Computed values

formula & space group & case & method & remark & result \\
\hline
Ir & Fm-3m & (7 -1 1) surface, unreconstructed, vicinal to (100) & RPBE on rescaled PBEsol geometries & not checked against measurements & surface energy 2.66 J/m2 \\
otherwise H-passivated Si(110) surface & - & reaction Br* + H* → HBr(g) (recombinative desorption) at two bonded surface atoms (Si-Br and Ge-H), lateral cell area of 1.25 nm² & r2SCAN+rVV10 & not checked against measurements & reaction energy (to the separated products) 2.74 eV; reaction energy (to the adsorbed products, before desorption) 2.39 eV; desorption energy of the gaseous product 0.35 eV \\
polar orthorhombic (Pca21) HfO2 with Ba on 3.12% of the cation sites and compensating vacancies on 1.56% of the O sites & - & (111) film at +2% biaxial strain, one quasi-random Hf31BaO63 cell, single domain, axis 1 the long one and 3 along the polarization as counted from fluorite & r2SCAN+rVV10 & not checked against measurements & piezoelectric constant e33 -1.45 C/m²; piezoelectric constant e31 -2.53 C/m²; piezoelectric constant e32 -1.79 C/m²; piezoelectric constant e15 -0.49 C/m²; piezoelectric constant e24 0.48 C/m² \\
a single Cu adatom on Ni(111) under 1.5% of biaxial compression & - & - & r2SCAN+rVV10 & not checked against measurements & hopping diffusion barrier in the easiest direction 0.075 eV \\
initially bare Al(111), after adsorbing 7.3 I per nm² & - & 0.83 nm² cell & RPBE//r2SCAN+rVV10 & a rebuilt layer, which a real surface needn't reach; r2SCAN+rVV10 missed its lab check on level shifts & work function 5.21 eV; change in work function from the unmodified surface 1.19 eV \\
silanol-terminated SiO₂ (α-cristobalite, (101) face) with 4.9 single ≡Si–OH sites per nm² & - & Hf atom (in C13H17HfO; bonded to O and 10 C, and to O of the surface) of the adsorbed product of the step O-H* + Hf(MeCp)2Me(OMe) → O-Hf(MeCp)2(OMe)* + CH4, surface concentration Γ = 0.61 nm⁻² & r2SCAN+rVV10 & the product may have lower forms & bond length Hf-O 2.04 Å; shortest bond length Hf-C 2.49 Å; longest bond length Hf-C 2.60 Å; bond length Hf-O (to the surface) 1.99 Å; height above the adsorbate-free surface's top heavy atom 2.0 Å \\
uncovered, distorted (100) face of TaN in its cubic phase & - & C atom (in C4F2; bonded to C, and to N and 2 Ta of the surface) of reacted hexafluorobutadiene (split into C4F2 (on N and Ta) and 4 × F (on Ta)), surface concentration Γ = 0.65 nm⁻² & RPBE ΔSCF on r2SCAN+rVV10 geometries & its lab check passed, but had no case like this; the thin slab distorts; the surface is metastable, as it has a lower form; the slab is probably too thin, so it may be 0.4 eV off; other products may be lower & core-level C 1s binding energy (from the Fermi level, calibrated to one measured line) 284.28 eV \\
porous organosilicate glass (SiCOH) with two methyl groups to three Si (modelled as Si27C18O45H54) & - & reaction Si-CH3 + H2O → Si-OH + CH4 of one molecule with one Si-CH3 bond, mean over 3 typical bonds & rev-vdW-DF2 on r2SCAN+rVV10 geometries & the same calculation in r2SCAN+rVV10 missed its lab check on reaction energies; the glass is a bond-switching model & reaction energy (from the free gas and the empty glass, with the by-product removed to the gas, negative if favourable) -1.04 eV \\